Computed values

Compound & Symmetry & System & Theory & Result \\
\hline
MgHfPtZn & P42/mmc & +2.4% biaxial strain in the (001) plane & HSEsol+SOC & density of states within about 0.2 eV of the Fermi level 0.314 states/eV per atom; energy relative to the unstrained cell 13.11 meV/atom; mean in-plane stress, positive in tension 5.282 GPa \\
Mg4Zn3O7 & R-3m & at 8 GPa & DFT-LDA & mean electron mass 0.33 electron masses \\
B2Al2NP3 & P3m1 & +1% uniaxial strain along [11-20] & AM05 & density of states within about 0.2 eV of the Fermi level 0.072 states/eV per atom \\
Rh2Ir4In7Sn & Pm & - & DFT (PBEsol) & energy of formation 0.0 eV per atom \\
Y$_{3}$Fe$_{2}$B$_{2}$N$_{3}$ & I4/mmm & spins alternating (101) planes & DFT (r2SCAN) & net moment 0.0 μB per atom \\
Cd$_{2}$AlNS$_{2}$ & Cmc2$_{1}$ & - & DFT (r2SCAN) & volume 19 Å³ per atom \\
Ta$_{2}$TiWN$_{2}$ & P2$_{1}$/m & - & DFT (r2SCAN) & density 13.78 g/cm³; mean distance to the nearest neighbour 2.196 Å; lattice constant a 6.215 Å; lattice constant b 3.099 Å; lattice constant c 7.776 Å; β of the conventional cell 90.63 ° \\
Sn$_{4}$S$_{3}$Te & Cmmm & at 6 GPa & SG4 & calculated band gap 0.0 eV \\